1. Mg₇Pt₂₃Au₄ (Cmmm, no. 65): r²SCAN G 67 GPa, modulus of elasticity in tension 180 GPa
2. Li₄HgSn₃F₁₈ (R-3, no. 148): r2SCAN+rVV10 G 30 GPa, modulus of elasticity in tension 77 GPa
3. Sc4Zr2Cu8Be12Zn3 (C2/m): r²SCAN G 90 GPa, modulus of elasticity in tension 216 GPa
4. Ho₅Th₃Ir₂Al₂ (F-43m, no. 216): r²SCAN G 26 GPa, modulus of elasticity in tension 71 GPa
5. Cu₆GaGe (P4/mmm, no. 123): r²SCAN G 52 GPa, modulus of elasticity in tension 138 GPa
6. Y2Mg2Ni (I4/mmm): LDA G 30 GPa, modulus of elasticity in tension 78 GPa
7. HfGeTe (P4/nmm, no. 129): r2SCAN+rVV10 G 65 GPa, modulus of elasticity in tension 161 GPa
8. cesium fluoride (P6₃/mmc, no. 194): r²SCAN G 10 GPa, modulus of elasticity in tension 27 GPa; vs expt.: CsF (NaCl structure, Fm-3m): shear modulus = 9.61 GPa (polycrystal, 298 K, Voigt-Reuss-Hill average of single-crystal constants, from single-crystal elastic constants), Young's modulus = 25.41 GPa (polycrystal, 298 K, Voigt-Reuss-Hill average of single-crystal constants, from single-crystal elastic constants)